DFT results

Formula & Theory & Remark & Result \\
\hline
loss of one H atom from adsorbed SiH₃F to the surface, forming SiH₂F* and H*, on Si-terminated Mo₃Si(110) & rev-vdW-DF2 & this method missed its lab check; no saddle was found on the path; the top lies below the separated reactants or products & energy of the proposed path's top above the adsorbed reactant 0.21 eV; energy of the proposed path's top relative to the gas-phase reactant -1.35 eV \\
the reaction Ni(cyclo[CCHCHCHCH])* → Ni* + cyclo[CCHCHCHCH]* on Al/Ni-terminated NiAl(110) & optB88-vdW//rev-vdW-DF2 & the same calculation in rev-vdW-DF2 missed its lab check; no saddle was found on the path & energy of the proposed path's top above the adsorbed reactant 0.96 eV \\
Zn(C₂H₅)₂F* dissociation to Zn(C₂H₅)₂* + F* at the (110) surface of molybdenum & optB88-vdW//rev-vdW-DF2 & the same calculation in rev-vdW-DF2 missed its lab check; a bond is so stretched that an adsorbate may be little more than its pieces; the path may not begin at the reactant's pose; no saddle was found on the path & energy of the proposed path's top above the adsorbed reactant 0.00 eV \\
reaction Mo(N(CH3)2)3N* → Mo(N(CH3)2)3* + N* on Mo/N-terminated β-Mo2N(001) & r2SCAN+rVV10//rev-vdW-DF2 & the same calculation in rev-vdW-DF2 missed its lab check; no saddle, as the path falls straight to the products & energy of the proposed path's top above the adsorbed reactant 0.94 eV \\